Simulation summary

When the W_Si substitutional defect at the (114) symmetric [1-10]-tilt grain boundary in C11b WSi2 (on an Si site 0.2 Å from the boundary plane, one antisite atom per 0.82 nm²) is calculated with DFT (r2SCAN) (remark: not checked against measurements), the segregation energy relative to a substitutional site in bulk WSi2 (negative = favorable segregation) is -3.24 eV.